{"formula": "gaseous BCl2(NMe3)", "case": "name: dichloro(trimethylamine)boron", "xc": "ωB97X-D3(BJ)", "zero-point vibrational energy [eV]": 3.574}
{"formula": "AlMe3 adsorbed on bare WC(0001), ending in W", "case": "not dissociated, surface concentration 1.14E14 cm-2", "xc": "r2SCAN+rVV10", "remark": "at best metastable, as a reacted form is lower in r2SCAN+rVV10", "shortest bond length between an Al atom of the adsorbate and an W atom of the surface [Å]": 2.72, "shortest bond length between an C atom of the adsorbate and an W atom of the surface [Å]": 2.60, "shortest bond length between an H atom of the adsorbate and an W atom of the surface [Å]": 2.23, "largest Δr(Al–C) upon adsorption [Å]": 0.047, "largest Δr(C–H) upon adsorption [Å]": 0.021}
{"formula": "pristine W(110)", "case": "NH3 adsorbed on a full inhibitor layer of aniline (bound by aniline → C6H6N* + ½ H2; 2.0 per nm²), cell footprint 1.48 nm²", "xc": "transition-state theory on r2SCAN+rVV10", "remark": "this method missed its lab check on layers' densities and losses; the reference surface relaxed to a lower form", "molecular desorption activation energy from the local Arrhenius slope at 250 °C [eV]": 0.66, "log10 of the frequency factor for molecular desorption in s⁻¹ at 250 °C": 16.5, "lg(k_des/s⁻¹), molecular desorption, T = 150 °C": 8.7, "lg(k_des/s⁻¹), molecular desorption, T = 250 °C": 10.2, "lg(k_des/s⁻¹), molecular desorption, T = 350 °C": 11.2, "lg(k_des/s⁻¹), molecular desorption, T = 450 °C": 11.9}
{"formula": "amorphous Si2N2O", "case": "reaction Si-O + H2 → Si-H + H-O of one molecule with one Si-O bond, at one 1.64 Å bond picked for a low transition state, with the attacked Si bonded to 1 O and 3 N, and the leaving O to 2 Si at an angle of 115° to the bond, at the transition state", "xc": "r2SCAN+rVV10", "remark": "a learned potential made the glass; the attacked bond doesn't fully break", "net Bader charge of the silicon atom under attack [e]": 3.09, "net Bader charge on the departing O [e]": -1.54, "net Bader charge on the reacting molecule's attacking H [e]": -0.59, "atoms-in-molecules (AIM) net charge of the transferred hydrogen [e]": 0.51}
{"formula": "silicon (100)-(2×1) with a single hydrogen on each dimer atom", "case": "etch step (*Si)2(*SiH)SiH + H2O(g) + H2O(g) → (*Si)2SiH(OH) + *SiH2 + H2O(g) (H2O breaking the Si-Si dimer bond, with a second H2O as the proton's relay), simulation cell with a 1.18 nm² cross-section parallel to the surface", "xc": "ωB97M-V//r2SCAN+rVV10 with a CCSD(T) cluster correction", "remark": "r2SCAN+rVV10 missed its lab check on barriers", "activation energy from the adsorbed state [eV]": 1.40, "TS energy relative to separated reactants [eV]": 0.87, "barrier for the reverse step, starting from the adsorbed products [eV]": 1.97}
{"formula": "Cl adatom on clean Ti(0001)", "case": "coverage of 0.84 × 10¹⁴ cm⁻²", "xc": "r2SCAN+rVV10", "remark": "the slab's magnetism is unchecked; the slab's magnetism is probably much exaggerated", "distortion energy of the surface on adsorption [eV]": 0.06, "interaction energy between the deformed adsorbate and the deformed surface [eV]": -5.27, "ΔEc,nl on adsorption (nonlocal dispersion term) [eV]": -0.14, "ΔZPE_ads [eV]": 0.03, "harmonic wavenumber of the highest-frequency adsorbate mode [cm-1]": 308}
{"formula": "Ti2N", "sg": "P42/mnm", "case": "interstitial Sn", "xc": "PBEsol on r2SCAN geometries", "remark": "not checked against measurements", "heat of solution of Sn from bulk tin [eV]": 6.10}
{"formula": "polar Pca2₁ phase of HfO₂ with 3.12 cat.% Ba and compensating vacancies on 1.56% of O sites", "case": "(111)-oriented film at +2% epitaxial strain, biaxial, one Hf₃₁BaO₆₃ special quasirandom structure, uniform switching through the Pbcm phase, oxygen ions passing through the cation planes", "xc": "r2SCAN", "remark": "not checked against measurements", "polarisation switching barrier [meV per formula unit]": 179.5, "energy difference between the reversed and initial states at fixed dopant positions [meV per formula unit]": 1.4, "switched charge density along c divided by two (Ps) [μC cm⁻²]": 70.9}
{"formula": "α-quartz GeO₂", "sg": "P3₁21", "case": "B_Ge, at the chemical-potential limit giving the lowest formation energy, Δμ(B) = -4.7 eV, Δμ(Ge) = -3.08 eV (elemental references)", "xc": "r2SCAN with HSE06 band edges + a polaron self-interaction correction", "remark": "not checked against measurements", "defect formation energy at the valence band maximum (q = 0) [eV]": 2.08}
{"formula": "reaction Rh(acac)3* → Rh(CH3C(O)CHC(CH2)O)(acac)2* + H* on Rh(111) precovered with 2.5 CH3 per nm²", "case": "1.57 nm² cell, acac: acetylacetonate", "xc": "r2SCAN+rVV10//rev-vdW-DF2", "remark": "the same calculation in rev-vdW-DF2 missed its lab check on clean surfaces' barriers; the search may have missed a lower arrangement of the layer; any barrier to entering the layer is left out; the slab's lower magnetic state isn't used", "saddle-point energy with respect to the gaseous reactant [eV]": -2.45}
{"formula": "P–O bond cleavage in PO(OH)₂-OSi(OH)₃ (a cluster model of phosphosilicate glass) by H₃PO₄ in aqueous solution", "case": "direct mechanism with no adduct intermediate, 3 additional explicit waters, etchant concentration 1 mol/L", "xc": "ωB97M-V/SMD//B3LYP-D4", "remark": "this method missed its lab check", "ΔEel(separated reactants → reactant complex) [kJ mol⁻¹]": -82.7, "electronic energy of the transition state relative to the separated reactants (P-O forms, P-O breaks and H transfer) [kJ/mol]": 92.5, "Eel(product complex) − Eel(separated reactants) [kJ mol⁻¹]": -56.7}
{"formula": "amorphous Ga-Zn mixed oxide with a molar Ga-to-Zn ratio of 1:2", "case": "O atom (bonded to 1 Ga and 2 Zn at 1.80 to 1.94 Å) (the higher in coupling of 2 such), defect-free, melt-quenched sample 2", "xc": "r2SCAN with semicore states", "remark": "such values missed their lab check; a learned potential made the glass", "oxygen-17 quadrupolar coupling C_Q [MHz]": 5.29}
{"formula": "interstitial N at the tetragonal WSi₂(110)/Si-terminated 3C-SiC(111) coincidence interface", "case": "area per solute 0.71 nm², supercell with 4:9 surface cells, rotation angle 0.2°, in-plane strains in SiC of -1.7% and -2.5%", "xc": "r2SCAN", "remark": "not checked against measurements; an idealized interface, with no sites tried inside the SiC", "energy of the solute at its most stable segregation site minus that at an interstitial site in bulk WSi₂ [eV]": -4.23}
{"formula": "Mo adatom on Al-terminated A15 Mo3Al(110)", "case": "ideal surface with the energetically preferred termination", "xc": "PBEsol", "remark": "not checked against measurements; this ideal face wouldn't be stable in equilibrium", "effective formation energy with chemical potentials set by the stoichiometric bulk crystal at 300 °C [eV]": 1.10}
{"formula": "CO2 adsorbed on amorphous SiO2 with 4.1 Si-CH3 per nm²", "case": "coverage 0.69 per nm², intact", "xc": "r2SCAN+rVV10", "remark": "one small patch, and a learned potential made the glass; at best metastable, as a reacted form is lower in r2SCAN+rVV10", "shortest nonbonded C···O distance between adsorbate C and surface O [Å]": 2.98, "largest Δr(C–O) upon adsorption [Å]": 0.002}
{"formula": "As dangling bond (backed by one Al, one Ga and one In) with added Cl near the interface of Al2O3 on As-terminated In0.5Ga0.5As(001)", "case": "0.8 Å deep in In₀.₅Ga₀.₅As, measured from interface 2, its As-terminated (001) bottom face adjoining Al₂O₃", "xc": "HSE06", "remark": "one site in one model; the passivant doesn't stay bonded at the defect; the defect moves or rebonds away from this site", "total spin magnetic moment (q = -2) [Bohr magnetons]": 0.00, "Cl–Al bond length, the shortest bond of the Cl atom, in charge state -2 [Å]": 2.376, "IAO charge of the Cl atom, charge state -2 [e]": -0.25}
{"formula": "magnesium-doped tetragonal HfO₂ (space group P42/nmc) with Mg on 3.12% of its cation sites and compensating vacancies on 1.56% of its O sites", "case": "coherent with the (111) plane of the polar phase at 0% biaxial strain, in its own most stable orientation, one SQS supercell (Hf₃₁MgO₆₃)", "xc": "r2SCAN", "remark": "not checked against measurements; the tetragonal cell is distorted, and is tetragonal only on average", "min(apc, bpc, cpc) [Å]": 5.061, "intermediate pseudocubic lattice parameter [Å]": 5.102, "longest cell edge in the pseudocubic setting [Å]": 5.173}
{"formula": "near-interface Si vacancy in HfO₂/Si(001)", "case": "8.5 Å into the silicon beneath its HfO₂-covered top (001) surface (interface 1), position bonded to 4 Si", "xc": "HISS", "remark": "one site in one model; the same calculation in HSE06 missed its lab check", "U_eff (q = +1) [eV]": 0.70}
{"formula": "H₃PO₄ attack on Si(OH)F₂-OH in water with cleavage of the Si-O bond", "case": "microsolvated by 3 extra waters, 1 mol/L etchant, associative route", "xc": "ωB97M-V/SMD//B3LYP-D4", "remark": "this method missed its lab check", "gas-phase electronic contribution to the activation free energy at 25 °C [kJ mol⁻¹]": -117.7, "contribution of implicit solvation to the free energy of activation at 25 °C [kJ mol⁻¹]": 87.3, "ZPE part of the Gibbs barrier (25 °C) [kJ mol⁻¹]": 9.9, "thermal enthalpy term ΔH‡_therm of the Gibbs energy of activation at 25 °C [kJ mol⁻¹]": -3.0, "−TΔS contribution to ΔG‡ at 25 °C [kJ mol⁻¹]": 58.0}
{"formula": "Ta(CH₃)₃(NH₂)Cl₂* + H* → Ta(CH₃)₂(NH₂)Cl₂* + CH₄* on the N-terminated ε-TaN(101̄1) surface", "xc": "r2SCAN+rVV10//rev-vdW-DF2", "remark": "the same calculation in rev-vdW-DF2 missed its lab check; a bond is so stretched that an adsorbate may be little more than its pieces; a pose with a barely broken bond is lower; the barrier may be far too high, as the path may not begin at the reactant's lowest pose; the path may not begin at the reactant's pose", "ΔE‡ from the separately adsorbed reactants [eV]": 1.51}
{"formula": "low-density a-InGaZnO₄ model with ρ = 5.53 g·cm⁻³", "case": "O atom (bonded to 1 Ga and 2 Zn at 1.82 to 1.90 Å), defect-free, melt-quenched sample 6", "xc": "r2SCAN", "remark": "such values missed their lab check; a learned potential made the glass", "oxygen-17 quadrupolar coupling C_Q [MHz]": 4.11, "quadrupolar asymmetry parameter ηQ": 0.42}
{"formula": "(0001) plane of graphite", "case": "one impact of a neutral 5 eV Ar atom, 60° off normal, 0 K slab, initial line of flight 1.79 and 1.37 Å from two outermost-layer C atoms", "xc": "r2SCAN molecular dynamics", "remark": "not checked against measurements; one trajectory, not a mean", "number of slab bonds that remain broken": 0.00}
{"formula": "CH3CH2CH adsorbed on Co(0001)", "xc": "rev-vdW-DF2", "Bader charge on the adsorbate (net) [e]": -0.40, "ΔΦ_ads at an area of 0.85 nm² per adsorbate [eV]": -0.60, "highest adsorbate normal-mode frequency (harmonic approximation) [cm-1]": 3013}
{"formula": "gas-phase electron–CrF₂ collision process yielding the CrF⁺ fragment ion, a neutral F atom and 2 free electrons", "xc": "PBE0-D3(BJ)//ωB97X-D3(BJ)", "remark": "not checked against measurements", "reaction threshold energy from thermochemistry at 0 K [eV]": 13.13}
{"formula": "gas-phase negative ion formation via e⁻ + H₂CN → CH₂⁻ + N", "case": "parent molecule: methaniminyl radical", "xc": "CCSD(T)//ωB97X-D3(BJ)", "remark": "not checked against measurements", "reaction threshold energy from thermochemistry at 0 K [eV]": 5.66}
{"formula": "the reaction MoOCl3* → MoOCl2* + Cl* on Mo/Si-terminated tetragonal MoSi2(110)", "xc": "optB88-vdW//rev-vdW-DF2", "remark": "this method puts whole depositions too far uphill", "reaction energy for separately adsorbed reactants and products [eV]": 0.01}
{"formula": "gadolinium-doped tetragonal Hf₀.₅Zr₀.₅O₂ (space group P42/nmc) with Gd on 12.5% of its cation sites and compensating vacancies on 3.12% of its O sites", "case": "coherent with the (001) plane of the polar phase at 0% biaxial strain, in its own most stable orientation, one SQS supercell (Hf₁₄Zr₁₄Gd₄O₆₂)", "xc": "r2SCAN", "remark": "not checked against measurements; the tetragonal cell is distorted, and is tetragonal only on average", "min(apc, bpc, cpc) [Å]": 5.098, "intermediate pseudocubic lattice parameter [Å]": 5.117, "longest cell edge in the pseudocubic setting [Å]": 5.285}
{"formula": "Ta-site K in amorphous Ta₄N₅", "case": "average over sites", "xc": "RPBE on r2SCAN geometries", "remark": "not checked against measurements; a learned potential made the glass", "substitutional formation energy referenced to bulk K and bulk Ta [eV]": 2.38}
{"formula": "amorphous HfO2 with 6.7 OH per nm²", "case": "reaction O-H* + Ru(chd)(CO)3 → O-Ru(CO)3(chd·H)* (Ru(chd)(CO)3 = tricarbonyl(1,3-cyclohexadiene)ruthenium), 1.19 nm² cell", "xc": "HSE06-D3(BJ)//r2SCAN+rVV10", "remark": "not checked against measurements; includes a surface proton's move; one patch of a glass that a learned potential made", "reaction energy from the separated reactants to the adsorbed products [eV]": 0.62}
{"formula": "Al₂Cu", "sg": "I4/mcm", "case": "vacancy-assisted Hf migration, Al-site substitutional–vacancy pair, vacancy also on the Al site", "xc": "PBEsol on r2SCAN geometries", "remark": "the same calculation in r2SCAN missed its lab check", "activation energy of diffusion at a fixed vacancy concentration [eV]": 0.57}
{"formula": "amorphous In-Zn oxide (In:Zn = 1:3)", "case": "O atom (bonded to 1 In and 4 Zn; to 1 In and 3 Zn without the defect; 3.08 Å from the defect) at an O vacancy holding one H (charge +1; as H on metal; the missing O was bonded to 2 In and 2 Zn; nearest metals In at 2.1 Å, Zn at 2.2 Å, In at 2.5 Å, Zn at 2.7 Å and Zn at 2.7 Å)", "xc": "LAK on r2SCAN geometries", "remark": "such values missed their lab check; a learned potential made the glass", "oxygen-17 quadrupolar coupling C_Q [MHz]": -2.56}
{"formula": "pristine Ta(110)", "case": "reaction aniline → NHPh* + H* (by N-H scission), cell footprint 1.23 nm²", "xc": "r2SCAN+rVV10", "remark": "this method missed its lab check on barriers", "activation barrier from the adsorbed state [eV]": 0.80, "TS energy relative to separated reactants [eV]": -3.11}